First-principles data

- Ag$_2$RbH$_2$F in I4/mmm: rSCAN directionally averaged hole effective mass (harmonic mean) 0.245 mₑ
- K$_5$RbP$_2$ in P3m1: rSCAN (remark: doubtful) directionally averaged hole effective mass (harmonic mean) 1.754 mₑ
- In$_2$ZnS$_2$Se$_2$ in C2: PBEsol+U directionally averaged hole effective mass (harmonic mean) 0.323 mₑ
- Ga$_2$CaTe$_4$ in Cccm: TASK directionally averaged hole effective mass (harmonic mean) 0.478 mₑ
- MgCaAsCl in R$\bar{3}$m: r2SCAN+D3(BJ) directionally averaged hole effective mass (harmonic mean) 0.553 mₑ
- ZrSi4C5 in P3m1: DFT (PBEsol) (remark: doubtful) directionally averaged hole effective mass (harmonic mean) 0.530 mₑ
- GaBr$_2$I in C2/m: r2SCAN+rVV10 (remark: doubtful) directionally averaged hole effective mass (harmonic mean) 2.352 mₑ
- AlInZnSe$_3$S in P1: DFT (r2SCAN) (remark: doubtful) directionally averaged hole effective mass (harmonic mean) 0.453 mₑ
- BaSrS2O8 in R-3: r2SCAN+D3(BJ) directionally averaged hole effective mass (harmonic mean) 2.349 mₑ
- YPSe$_4$ in P$\bar{1}$: r2SCAN+D3(BJ) (remark: doubtful) directionally averaged hole effective mass (harmonic mean) 1.137 mₑ
- H$_2$AsPZrO$_6$ in P3: optPBE-vdW (remark: doubtful) directionally averaged hole effective mass (harmonic mean) 4.152 mₑ
- BaAsPN$_4$ in Cc: EV93 directionally averaged hole effective mass (harmonic mean) 2.708 mₑ
- Pb$_2$HgMgP$_4$ in I$\bar{4}$: HISS+SOC directionally averaged hole effective mass (harmonic mean) 0.125 mₑ
- Ga2AlB3N2P4 in Cm: DFT (r2SCAN) directionally averaged hole effective mass (harmonic mean) 0.366 mₑ, Hill-averaged shear modulus G$_H$ 101.6 GPa, Young's modulus (Voigt–Reuss–Hill average) 246.5 GPa, Hill-averaged Poisson ratio 0.213, polycrystalline longitudinal elastic wave velocity v$_l$ 8.693 km/s
- Li$_4$NCl in R$\bar{3}$m, +1% (0001) biaxial strain, out-of-plane dimension fixed: DFT (PBEsol) (remark: doubtful) directionally averaged hole effective mass (harmonic mean) 0.960 mₑ
- KAu$_{2}$PSe$_{4}$ in I222: BEEF-vdW directionally averaged hole effective mass (harmonic mean) 0.729 mₑ, Hill-averaged shear modulus G$_H$ 4.71 GPa, Young's modulus (Voigt–Reuss–Hill average) 12.75 GPa, Hill-averaged Poisson ratio 0.354, polycrystalline longitudinal elastic wave velocity v$_l$ 1.976 km/s